La/Cl co-substituted polar orthorhombic Hf$_{0.5}$Zr$_{0.5}$O$_{2}$, La at 6.25% of the cation sublattice and Cl at 3.12% of the anion sublattice, stress-free, one quasi-random Hf15Zr15La2O62Cl2 cell
functional: r²SCAN+rVV10
density: 8.045 g/cm³
effective polar phonon frequency: 292 cm-1

TiSi2 [Fddd], randomly placed Ru atoms on Ti sites, 2.9 per 100 lattice sites, or 9% of the Ti sites
functional: DFT (PBEsol)
density: 4.40 g/cm³
volume change from the perfect crystal with as many sites (uncertain by 0.5 points or more): -0.9 %

polar orthorhombic (Pca21) Hf0.5Zr0.5O2 with Ge on 6.25% of the cation sites and Ce on 6.25% of the cation sites, stress-free, one quasi-random Hf14Zr14Ge2Ce2O64 cell
functional: r²SCAN+rVV10
density: 7.997 g/cm³
effective polar phonon frequency: 286 cm-1

P21/c Hf$_{0.5}$Zr$_{0.5}$O$_{2}$ co-doped with 6.25% Al and 3.12% Ti on the cation sublattice, charge-compensated by vacancies on 1.56% of O sites, stress-free, one quasi-random Zr15Hf14Al2TiO63 cell
functional: r²SCAN+rVV10
density: 7.516 g/cm³
effective polar phonon frequency: 341 cm-1

polar orthorhombic (Pca21) HfO2 with K on 6.25% of the cation sites and compensating vacancies on 4.69% of the O sites, stress-free, one quasi-random Hf30K2O61 cell
functional: r²SCAN+rVV10
remark: the polar phase is strongly distorted
density: 9.946 g/cm³
effective polar phonon frequency: 290 cm-1

polar orthorhombic (Pca21) HfO2 with Se on 6.25% of the anion sites, stress-free, Hf32O60Se4 cell
functional: r²SCAN+rVV10
density: 10.467 g/cm³
effective polar phonon frequency: 280 cm-1

tetragonal (P42/nmc) ZrO2 with La on 3.12% of the cation sites and H on 1.56% of the anion sites, stress-free, one quasi-random Zr31LaO63H cell
functional: r²SCAN+rVV10
density: 6.081 g/cm³
effective polar phonon frequency: 191 cm-1

intermetallic Mo$_{3}$Al [Pm-3n], randomly distributed O interstitials, 3.1 per 100 lattice sites
functional: DFT (PBEsol)
density: 8.71 g/cm³
volume change from the perfect crystal with as many sites (uncertain by 0.5 points or more): 2.2 %

trimolybdenum silicide [Pm-3n], Cl randomly substituted for Mo, 6.2 per 100 lattice sites, or 8% of the Mo sites
functional: DFT (PBEsol)
remark: many defects may have changed form on relaxing
density: 8.64 g/cm³
volume change from the perfect crystal with as many sites (uncertain by 0.5 points or more): 1.4 %

zirconium trialuminide [I4/mmm], randomly distributed F interstitials, D023 structure, 5.8 per 100 lattice sites
functional: DFT (PBEsol)
density: 4.13 g/cm³
volume change from the perfect crystal with as many sites (uncertain by 0.5 points or more): 4.0 %

charge-compensated Ba-doped tetragonal Hf$_{0.5}$Zr$_{0.5}$O$_{2}$ (P42/nmc) with Ba on 6.25% of cation sites and vacancies on 3.12% of O sites, clamped to the polar phase's (111) plane at 0% biaxial strain, in its own lowest orientation, one quasi-random Hf15Zr15Ba2O62 cell
functional: r²SCAN+rVV10
remark: the tetragonal cell is distorted, and is tetragonal only on average
density: 8.045 g/cm³
effective polar phonon frequency: 256 cm-1

solid Ru(C17H29)(C13H19) (C17H29 has SMILES CC(C)(C)c1cc(C(C)(C)C)[c-](C(C)(C)C)c1, C13H19 has SMILES C=C(C)[CH-]C1=CCC2CC1C2(C)C), molecular crystal, space group P212121, 4 formula units per primitive cell, hypothetical packing copied from the Fe analogue
functional: rev-vdW-DF2
density: 1.296 g/cm³
shortest lattice constant: 9.520 Å
middle lattice constant: 14.814 Å
longest lattice constant: 18.525 Å

hafnium(III) nitride [Fm-3m], W randomly substituted for Hf, 12.0 per 100 lattice sites, or 24% of the Hf sites
functional: DFT (PBEsol)
density: 14.6 g/cm³
volume change from the perfect crystal with as many sites (uncertain by 0.5 points or more): -2.9 %

intermetallic OsAl [Pm-3m], Os randomly substituted for Al, 6.1 per 100 lattice sites, or 12% of the Al sites, begun with parallel moments
functional: DFT (PBEsol)
remark: relaxed without spin
density: 14.5 g/cm³
volume change from the perfect crystal with as many sites (uncertain by 0.5 points or more): 1.1 %

solid Fe(C18H26Si) (C18H26Si has SMILES CC1(C)C=C[C-]([Si](C)(C)[C-]2C=CC(C)(C)C=C2)C=C1), molecular crystal, space group P21/c, 4 formula units per primitive cell
functional: rev-vdW-DF2
density: 1.311 g/cm³
lattice constant along the unique axis: 8.227 Å

Ir [Fm-3m], randomly placed Ta atoms on Ir sites, 12.0 per 100 lattice sites
functional: DFT (PBEsol)
density: 22.0 g/cm³
volume change from the perfect crystal with as many sites (uncertain by 0.5 points or more): 2.3 %